First-principles data

Task: estimate the ωB97M-V/SMD//B3LYP-D4 result for hydrolytic Si–N scission mediated by aqueous H2SO4 in a Si(OH)3-N(SiH3)2 cluster representing silicon nitride (3 further explicit waters, etchant at 1 mol/L, its parts already together, associative path) (remark: this method missed its lab check).
Answer: electronic energy of the post-reactive complex measured from the reactants at infinite separation -65.6 kJ mol⁻¹

Q: What does ωB97M-V/SMD//B3LYP-D4 give for Si–O bond cleavage by aqueous HF2⁻ in the low-k organosilicate cluster model Si(CH3)(OH)2-OSi(OH)3 (3 further explicit waters, etchant at 1 mol/L, associative path) (remark: this method missed its lab check)?
A: The electronic energy of the post-reactive complex measured from the reactants at infinite separation is -83.2 kJ mol⁻¹.

Q: What does ωB97M-V/SMD//B3LYP-D4 give for hydrolytic cleavage of the silicon–carbon bond of the low-k organosilicate model compound SiF3-CH3 by H3O⁺ in aqueous acid (1 further explicit water, etchant at 1 mol/L, associative path) (remark: this method missed its lab check; a structure keeps a stray imaginary mode; with so few waters the separated reactants lie too high, so the etchant seems too reactive)?
A: The electronic energy of the post-reactive complex measured from the reactants at infinite separation is -55.7 kJ mol⁻¹.

Task: estimate the ωB97M-V/SMD//B3LYP-D4 result for aqueous-phase scission of the germanium–silicon bond in GeH(OH)2-SiH3 (a molecular model for SiGe) by the F⁻ ion (3 further explicit waters, etchant at 1 mol/L, associative path) (remark: this method missed its lab check).
Answer: electronic energy of the post-reactive complex measured from the reactants at infinite separation -62.0 kJ mol⁻¹

Task: estimate the ωB97M-V/SMD//B3LYP-D4 result for aqueous-phase acidic hydrolysis of the silicon–nitrogen bond by H3O⁺ in silicon nitride modeled as the Si(NH2)2F-NHSiH3 cluster (3 further explicit waters, etchant at 1 mol/L, associative path) (remark: this method missed its lab check).
Answer: electronic energy of the post-reactive complex measured from the reactants at infinite separation -184.1 kJ mol⁻¹

Task: estimate the ωB97M-V/SMD//B3LYP-D4 result for the aqueous cleavage of the In-P bond of InCl2(H2O)-PH2 (a cluster model of InP) by HCl (3 further explicit waters, etchant at 1 mol/L, its parts already together, a path on which the metal first binds the new group) (remark: this method missed its lab check; includes the metal's uptake of water; the metal may hold too few waters).
Answer: electronic energy of the post-reactive complex measured from the reactants at infinite separation -89.0 kJ mol⁻¹

Task: estimate the ωB97M-V/SMD//B3LYP-D4 result for the aqueous cleavage of the Si-N bond of Si(NH2)2-NH in the ring Si(NH2)2NH(SiH2NH)2 (a cluster model of silicon nitride) by H3PO4 (3 further explicit waters, etchant at 1 mol/L, associative path) (remark: this method missed its lab check).
Answer: electronic energy of the post-reactive complex measured from the reactants at infinite separation -192.8 kJ mol⁻¹

Q: What does ωB97M-V/SMD//B3LYP-D4 give for the Si–C bond-breaking reaction of SiF3-CH(SiH3)2 (a cluster modeling SiC or SiCO) with HF2⁻ in water (3 further explicit waters, etchant at 1 mol/L, associative path) (remark: this method missed its lab check)?
A: The electronic energy of the post-reactive complex measured from the reactants at infinite separation is -196.0 kJ mol⁻¹.